DFT results

r2SCAN with HSE06 band edges run on VAu2/O-terminated diamond(100) Schottky junction (remark: this method failed its lab check) finished: electron barrier = 3.43 eV, hole barrier = 1.87 eV
r2SCAN+rVV10 with HSE06 band edges run on Na2O(111) covered by CuPd(110) finished: electron barrier = 2.55 eV
r2SCAN+rVV10 with HSE06 band edges run on tetragonal TaO2(100) on an anosovite-type Ta3N5(110) substrate (remark: this method failed a lab check: a barrier's change between two metals on one substrate) finished: electron barrier = 0.06 eV, hole barrier = 2.17 eV
r2SCAN+rVV10 with HSE06 band edges run on tetragonal Zr2Ni(101) on an orthorhombic SrZnO2(101) substrate (remark: this method failed a lab check: a barrier's change between two metals on one substrate) finished: electron barrier = 0.00 eV, hole barrier = 3.86 eV
r2SCAN with HSE06 band edges run on NiSb/GaN(10-10) Schottky junction (remark: this method failed its lab check) finished: electron barrier = 0.98 eV, hole barrier = 2.17 eV
r2SCAN with HSE06 band edges run on ErSi/Si(110) Schottky junction, with segregated Pt (remark: this method failed its lab check; 4f levels left out) finished: electron barrier = 0.61 eV, hole barrier = 0.51 eV
r2SCAN+rVV10 with HSE06 band edges run on monolayer MoSSe (S side down) on NiAl(110) (remark: this method failed a lab check: a barrier's change between two contacts, against spectra) finished: electron barrier = 0.507 eV, hole barrier = 1.44 eV
r2SCAN with HSE06 band edges run on Ti2AlC/CdSe(0001) Schottky junction (remark: this method failed a lab check: a barrier's change between two contacts on one III–V crystal; this method failed a lab check: a barrier's change between two nitrides or other such compounds on Si or Ge) finished: electron barrier = -0.63 eV, hole barrier = 2.04 eV
r2SCAN+rVV10 with HSE06 band edges run on corundum-type Ga2O3(11−20) covered by Ni(111) finished: electron barrier = 1.01 eV [lab value: Ni on Ga2O3: Schottky barrier for electrons = 1.13 eV (film, XPS)]
r2SCAN with HSE06 band edges run on ScSi/O-terminated diamond(100) Schottky junction (remark: this method failed its lab check) finished: electron barrier = 3.24 eV, hole barrier = 2.05 eV
r2SCAN with hybrid band edges run on amorphous Ta0.9Sr0.1O2.35 on 4H-SiC (remark: a learned potential made the glass; this method failed a lab check: barrier for electrons) finished: electron barrier = 0.249 eV
r2SCAN with HSE06 band edges run on PdCoO2/4H-SiC(0001) Schottky junction (remark: this method failed its lab check) finished: electron barrier = 0.59 eV, hole barrier = 2.55 eV
r2SCAN with HSE06 band edges run on IrSi/O-terminated diamond(110) Schottky junction (remark: this method failed its lab check) finished: electron barrier = 3.51 eV, hole barrier = 1.79 eV
r2SCAN with HSE06 band edges run on Rh/ZnSe(110) Schottky junction (remark: this method failed a lab check: a barrier's change between two contacts on one III–V crystal; this method failed a lab check: a barrier's change between two nitrides or other such compounds on Si or Ge) finished: electron barrier = 0.94 eV, hole barrier = 1.35 eV
r2SCAN+rVV10 with HSE06 band edges run on Co(0001) on MgTiO3(0001) (ilmenite structure) finished: electron barrier = 2.04 eV
r2SCAN with hybrid band edges run on GaN–Y0.6Al0.4O1.5 interface (remark: a learned potential made the glass; this method failed a lab check: barrier for electrons) finished: electron barrier = 1.864 eV
r2SCAN with HSE06 band edges run on RuAl on BeTe(001) (remark: this method failed a lab check: a barrier's change between two contacts on one III–V crystal; this method failed a lab check: a barrier's change between two nitrides or other such compounds on Si or Ge) finished: electron barrier = 2.24 eV, hole barrier = 0.17 eV
r2SCAN with hybrid band edges run on amorphous Si0.6Pr0.4O1.8 on SiGe3 (remark: a learned potential made the glass; this method failed its lab check; 4f levels left out) finished: electron barrier = 3.258 eV, hole barrier = 3.117 eV
r2SCAN+rVV10 with HSE06 band edges run on cubic LaPb3(111) on a hexagonal InGaO3(0001) substrate (remark: this method failed a lab check: a barrier's change between two metals on one substrate) finished: electron barrier = -0.57 eV, hole barrier = 3.87 eV
r2SCAN+rVV10 with HSE06 band edges run on orthorhombic IrSi(010) on a monoclinic ZrSe3(001) substrate (remark: this method failed a lab check: a barrier's change between two metals on one substrate) finished: electron barrier = 0.04 eV, hole barrier = 0.91 eV
r2SCAN with HSE06 band edges run on MoPt2Si3/ZnTe(110) Schottky junction (remark: this method failed its lab check) finished: electron barrier = 1.30 eV, hole barrier = 0.66 eV
r2SCAN+rVV10 with HSE06 band edges run on anatase-type TiO2(101) covered by Ru(0001) finished: electron barrier = 0.23 eV [lab value: Ru on TiO2 (rutile): Schottky barrier for electrons = 0 eV (n-type, in hydrogen atmosphere)]
r2SCAN+rVV10 with HSE06 band edges run on Fm-3m Ir(100) on P4/nmm PrOCl(001) (remark: this method failed a lab check: a barrier's change between two metals on one substrate; 4f levels left out) finished: electron barrier = 2.65 eV, hole barrier = 3.25 eV
r2SCAN+rVV10 with HSE06 band edges run on TiSi2(010) (Cmcm) on a rhombohedral ZnTiO3(10-14) substrate (remark: this method failed a lab check: a barrier's change between two metals on one substrate) finished: electron barrier = 0.87 eV, hole barrier = 3.89 eV